Crystal  Symmetry  Method  Result
orthorhombic Sc2ZrO  Cmmm, orthorhombic  r2SCAN  closest Sc–O contact distance 2.17 angstrom; closest Zr–O contact distance 2.42 angstrom
TiVMo  P3m1  r2SCAN  calculated E_gap 0.0 eV
orthorhombic C7H6NNaO3S2  P212121, orthorhombic  r²SCAN+rVV10  stiffness coefficient c11 20.2 GPa; stiffness coefficient c12 11.5 GPa; stiffness coefficient c13 11.0 GPa; stiffness coefficient c22 32.9 GPa; stiffness coefficient c23 8.9 GPa; stiffness coefficient c33 18.0 GPa
monoclinic CaMgAg  C2/m, monoclinic  r2SCAN  Mg quadrupolar coupling constant C_Q (absolute value) 2.44 MHz; highest NQR transition frequency for Mg 0.690 MHz; zz component of the Ag electric-field-gradient tensor in its principal axis system -6.28 ×10²¹ V/m²; η of the EFG at Ag 0.55